| compound | space group | method | hole mass (along b) [m_e] | hole mass (at 7° from the normal to the bc plane) [m_e] | hole mass (at 7° from c) [m_e] |
|---|---|---|---|---|---|
| Cs2NaVO4 | P21/m | r²SCAN | 4.9 | 8.5 | 24 |